With r2SCAN+rVV10, we obtain for K4BeAs2 [R-3m] a lattice thermal conductivity along the least conductive direction at room temperature (BTE, r2SCAN) of 1.23 W m⁻¹ K⁻¹, a mean relative phonon linewidth at room temperature (BTE, r2SCAN) of 3.2 %, a lattice thermal conductivity anisotropy ratio κ_max/κ_min at room temperature (BTE, r2SCAN) of 1.19, a thermal-conductivity-weighted median phonon mean free path at room temperature from r2SCAN BTE calculations of 13.7 nm, a Tr(κL)/3 of the isotopically pure material at room temperature (BTE, r2SCAN functional) of 1.39 W m⁻¹ K⁻¹ and a κL along the highest-κ direction at room temperature (r2SCAN, BTE) of 1.46 W m⁻¹ K⁻¹.